We ran PBEsol on HfZrTaTiO8 (No. 3) and found that its mean atomic volume is 13.2 Å3/atom.
When CaMg2ZnN (No. 123) is calculated with HSE06, the mean atomic volume is 18.1 Å3/atom.
When HgIn4Sb4Se (Cm) is calculated with PET-OMat-S (machine-learned potential) (remark: doubtful), the mean atomic volume is 35.6 Å3/atom.
When Hf4Zr3Ti3CuRh (R3m) is calculated with PBEsol, the mean atomic volume is 18.9 Å3/atom.
When Sc5SiSe4 (No. 87) is calculated with r2SCAN, the mean atomic volume is 20.6 Å3/atom.
When Zr4Pt2NiPd (No. 6) is calculated with HSE06, the mean atomic volume is 18.4 Å3/atom.
We ran SevenNet-l3i5 (machine-learned potential) on YRuO4 (No. 14) and found that its mean atomic volume is 12.4 Å3/atom.
When Mn2Co3Ge (No. 164) is calculated with PBEsol, the mean atomic volume is 11.2 Å3/atom.
When Hf3Nb3Pd4Al6 (No. 38) is calculated with HSE06, the mean atomic volume is 17.5 Å3/atom.
We ran MACE-MPA-0 (machine-learned potential) on Co6GaAl5 (No. 65) and found that its mean atomic volume is 11.6 Å3/atom.
We ran PBEsol on In6Ga2NAs7 (No. 1) and found that its mean atomic volume is 22.6 Å3/atom.
When HfZrPt2 (No. 99) is calculated with PET-OMat-S (machine-learned potential), the mean atomic volume is 19.2 Å3/atom.
When BaZn2Sb2 (No. 164) is calculated with PET-OMat-S (machine-learned potential), the mean atomic volume is 30.0 Å3/atom.
When SrMnTeO6 (No. 149) is calculated with HSE06, the mean atomic volume is 13.4 Å3/atom.
When CaTi2In2Ga2 (No. 44) is calculated with LDA, the mean atomic volume is 18.7 Å3/atom.
When La3LuCo2Sn5 (Cm) is calculated with HSE06, the mean atomic volume is 25.0 Å3/atom.